| crystal | symmetry | case | theory | remark | result |
|---|---|---|---|---|---|
| reaction Hf(cyclo[CCHCHCHCH])Cp(NH)* → Hf(cyclo[CCHCHCHCH])(Cp)* + NH* on Hf/N-terminated HfN(100) | - | - | harmonic transition-state theory on RPBE//rev-vdW-DF2 | - | log10 of the forward rate constant in s⁻¹ at 200 °C -11.6; log10 of the forward rate constant in s⁻¹ at 300 °C -7.5; log10 of the forward rate constant in s⁻¹ at 400 °C -4.6; log10(k_rev/s⁻¹) at 300 °C, per site at unit coverages 5.8 |
| amorphous Ga-Zn mixed oxide with a molar Ga-to-Zn ratio of 1:5 | - | O atom (bonded to 1 Ga and 3 Zn; 3.23 Å from the defect) at an O vacancy holding two H (charge 0; as two H on metals; the missing O was bonded to 1 Ga and 3 Zn; nearest metals Ga at 1.6 Å, Zn at 2.1 Å, Zn at 2.2 Å, Zn at 3.0 Å and Zn at 3.5 Å) | r²SCAN | such values missed their lab check; a learned potential made the glass; includes a lasting rearrangement of the glass | ¹⁷O quadrupole coupling C_Q (eQV_zz/h) 1.57 MHz; EFG tensor asymmetry 0.51 |
| bare Pt(111) | - | surface Pt atom (bonded to H and 9 Pt; level with the adsorbate-free surface's top heavy atom; one of 2 alike) beside reacted SiHMe3 (split into C3H9Si (on Pt) and H (on Pt)), coverage 0.94 per nm² | r2SCAN+rVV10 | other products may be lower | length of the Pt–H bond 1.82 angstrom; shortest Pt–Pt bond 2.74 angstrom; longest Pt-Pt bond distance 2.90 angstrom |
| CH3CH(CH3)CH3 on the (101) face of Al/Cu-terminated θ-CuAl2 | - | - | detailed balance with unit sticking on optB88-vdW//rev-vdW-DF2 | the same calculation in rev-vdW-DF2 missed its lab check on binding energies | log10 of the rate constant for desorption in s⁻¹ at 200 °C 11.0; log10 of the rate constant for desorption in s⁻¹ at 300 °C 11.6; log10 of the rate constant for desorption in s⁻¹ at 400 °C 12.0 |
| hydroxylated α-cristobalite SiO2(101) (single silanols, 4.9 OH/nm²) | - | band of the O-H stretch of OH bonded to Si (one mode per cell) at the reacting site before the step O-SiMe3* + AlMe2(OiPr) → O-AlMe(OiPr)* + SiMe4 (earlier: SiMe3(NMe2) binds at O-H and loses NMe2 as HNMe2), cell covering 1.6 square nanometres | r2SCAN+rVV10 | not checked against measurements | out-of-plane IR intensity per cell 29 km/mol |
| a free-standing (10-11) film of 6 cation layers cut from hexagonal (P-3m1) La2O3 | - | indexed on a 3.9 × 3.9 × 6.1 Å cell, 2×1 cell, with 3 H2O taken up on each face per 55 Å² cell | one-shot HSE06 on r2SCAN+rVV10 orbitals and geometries | the same calculation in r2SCAN+rVV10 missed its lab check | surface formation energy (mean of both faces, relative to the crystal and free H2O at 0 K) -0.41 J/m²; ΔE_ads per H2O vs. the bare slab (exothermic if negative) -1.835 eV |
| Ni(acac)2 adsorbed on Al/Ni-terminated NiAl(110) precovered with 4.9 C2H5 per nm² | - | 1.64 nm² cell, acac: acetylacetonate | optB88-vdW//rev-vdW-DF2 | the same calculation in rev-vdW-DF2 missed its lab check on clean surfaces; it binds differently on the clean surface | adsorption energy relative to that on the clean surface (positive = destabilized) 0.98 eV |
| cubic Y2O3 | Ia-3 | Ge on Y's site next to N on O's site, charge -2, on the Y site with 6 O at 2.28 Å, atom: Y with 5 O at 2.18 to 2.38 Å and 1 N at 2.36 Å, 2.4 Å from the defect | r²SCAN | - | Y Bader charge q (ground state) 2.17 e; Bader charge difference Δq of Y (defective minus pristine crystal) -0.03 e |
| SiH3N(CH3)2 adsorbed on Si-terminated CoSi2(111) with 4.0 Cp groups per nm² adsorbed beforehand | - | 1.49 nm² of surface per periodic cell | rev-vdW-DF2 | this method missed its lab check on clean surfaces; an adsorbed state may be short-lived; the layer has a lower arrangement that the search missed | chemisorption or physisorption energy (negative if bound) -0.52 eV |
| OH-terminated amorphous HfO2 (6.7 OH nm⁻²) | - | F atom (in CHF2; bonded to C, and to Hf of the surface) of reacted CF2 (turned into CHF2 (with H from the slab, on Hf and O)), coverage 0.84 × 10¹⁴ cm⁻² | PBEsol ΔSCF on r2SCAN+rVV10 geometries | not checked against measurements; one small patch, and a learned potential made the glass; other products may be lower | F 1s core-electron binding energy shift (ΔCEBE) relative to F bound to C in an isolated CF2 molecule -4.68 eV |
| an adlayer of atomic P on Al-terminated Ni2Al3(10-11) | - | 1.21 nm² cell | rev-vdW-DF2 | not checked against measurements | average formation energy per adsorbate with respect to PH3 and H2 gases, 0.8 adsorbates/nm² -2.06 eV; average formation energy per adsorbate with respect to PH3 and H2 gases, 2.5 adsorbates/nm² -2.03 eV; average formation energy per adsorbate with respect to PH3 and H2 gases, 4.1 adsorbates/nm² -1.96 eV; average formation energy per adsorbate with respect to PH3 and H2 gases, 5.0 adsorbates/nm² -1.67 eV; average formation energy per adsorbate with respect to PH3 and H2 gases, 6.6 adsorbates/nm² -1.25 eV; average formation energy per adsorbate with respect to PH3 and H2 gases, 8.3 adsorbates/nm² -1.03 eV |
| bare TiN(100) | - | one impact of a neutral 50 eV Ar atom, incident at 55° from the normal, on a line that passes 1.89 Å from N at the top and 1.72 Å from Ti 0.2 Å below the top, slab at 0 K, depths below the host's highest atom, negative above it | r2SCAN molecular dynamics | one trajectory, not a mean | projectile nearest-neighbour distance after 0.8 fs 4.12 angstrom; projectile nearest-neighbour distance after 5 fs 3.85 angstrom; projectile nearest-neighbour distance after 9.2 fs 3.49 angstrom; projectile nearest-neighbour distance after 13.4 fs 3.05 angstrom; projectile nearest-neighbour distance after 17.6 fs 2.57 angstrom; projectile nearest-neighbour distance after 21.8 fs 2.22 angstrom |